Computed values

Y2NiIr (P21/m) / DFT (r2SCAN) / 400–700 nm absorption cross section per volume of a sphere in water in the small-particle limit 15 μm²/μm³ / 700–1350 nm absorption cross section per volume of a sphere in water in the small-particle limit 4.0 μm²/μm³
Sr3OsO6 (P-1), 189Os Mössbauer resonance / DFT (r2SCAN) / Os isomer shift relative to a ¹⁸⁹Ir source -1.07 mm/s